substitutional nitrogen (N_O) with additional fluorine near the a-SiO2/a-InGaZnO4 heterointerface, in the amorphous InGaZnO4, 3.0 Å away from interface 1 by DFT (r2SCAN) (remark: one site in one model; includes a wider rearrangement of the stack; not checked against measurements) -> E_bind of F (isolated-atom reference, positive = stable against loss of the atom), same charge 0 with and without the atom 3.34 eV
N vacancy with added F near the interface of SiO2 on the polar faces of GaN, in the GaN, 5.9 Å away from interface 2 with SiO2, nitrogen face (000-1) by hybrid DFT (HSE06) (remark: one site in one model; not checked against measurements) -> E_bind of F (isolated-atom reference, positive = stable against loss of the atom), same charge +2 with and without the atom 6.21 eV, E_bind of F (isolated-atom reference, positive = stable against loss of the atom), same charge +1 with and without the atom 3.67 eV, E_bind of F (isolated-atom reference, positive = stable against loss of the atom), same charge 0 with and without the atom 4.25 eV, F binding energy relative to the gas-phase atom (positive when bound, EF midway between the VBM and CBM of GaN) 5.00 eV, fluorine binding energy referenced to the isolated atom in the n-type limit (Fermi energy at the CBM of GaN, positive if favorable) 4.15 eV